First-principles data

Crystal	Space group	Case	Method	Remark	Result
TiAu$_4$	I4/m, tetragonal	-2% (001) biaxial strain	DFT (PBEsol)	-	strain energy 4.282 meV atom⁻¹; direction-averaged in-plane stress σ$_{ip}$ (positive for tension) -2.138 GPa
FeAgCu$_2$	I-4m2, tetragonal	-	DFT (LDA)	-	compression modulus 173 GPa
NiGaSe$_2$	Pmm2, orthorhombic	-	PBEsol+DMFT	-	maximum PM-phase persistent d-shell moment 0.891 μ_B; largest instantaneous d-electron local moment 1.036 μ_B
Ca$_2$TiO$_4$	P4$_1$22, tetragonal	-	hybrid DFT (HSE06)	-	mass density 3.361 g/cm³; mean NN distance 2.036 angstrom; unit-cell edge length a 6.565 angstrom; cell parameter along the c axis 8.803 angstrom; Ca-site bond distance averaged over the first neighbor shell 2.304 angstrom
Mg$_2$TiHg	P4/mmm, tetragonal	-	DFT (PBEsol)	-	elastic constant C$_{13}$ 52.71 GPa; elastic constant C$_{33}$ 107.7 GPa; elastic constant C$_{44}$ 57.55 GPa; ν (Hill average) 0.286
Na$_2$BeGeP$_2$	P3m1, trigonal	-	PET-OMAD-S (machine-learned potential)	-	average volume per atom 19 Å³/atom
FePdAs	P4/nmm, tetragonal	-	DFT (PBEsol)	-	lowest ω$_{opt}$(Γ) (< 0 if imaginary) 82.48 1/cm; reflectivity R(λ = 589 nm) 47.60 %; n at 589 nm 3.209; absorption index k at 589 nm 2.604; n at 193 nm 2.078; absorption index k at 193 nm 1.969
MnFe$_5$GeGa	Amm2, orthorhombic	under uniaxial strain of +1.5% in the [010] direction	r²SCAN-L	-	magnetization M 1.6 μ_B/atom
LiCe$_2$OsO$_6$	P2$_1$/c, monoclinic	-	SevenNet-0 (machine-learned potential)	-	lowest ω$_{opt}$(Γ) (< 0 if imaginary) 47.86 1/cm
ordered SnPbS$_{0.5}$Se$_{1.5}$	P3m1, trigonal	-	MACE-MPA-0 (machine-learned potential)	-	formation enthalpy -0.4 eV/atom
CoN	Fm-3m	-	hybrid DFT (HSE06)	-	mean density of states in a window of roughly ±0.2 eV centred on E$_F$ 0.060 states/eV per atom; maximum site-projected spin moment 0.018 μ_B
FeNiF$_6$	R-3, rhombohedral	-	DFT (PBEsol)	doubtful: the cells may be in different spin or electronic states, so their differences needn't come from the stated change	magnetization M 0.7 μ_B/atom
ScInO$_3$	P2/m, monoclinic	-	hybrid DFT (HSE06)	-	calculated bandgap energy 3.1 eV
CsRbK2Pt2Te4	C2	-	DFT (r2SCAN)	-	average volume per atom 35 Å³/atom
CrNiF$_6$	R-3, rhombohedral	-	GAM	-	magnetization M 0.0 μ_B/atom
LaAlF6	Fm-3m	-1% uniaxial strain along [110]	HSE06+BSE	doubtful	binding energy of the first direct exciton 2.870 eV; lowest dipole-allowed exciton energy 6.571 eV; refractive index n at 589 nm with electron-hole interaction 1.418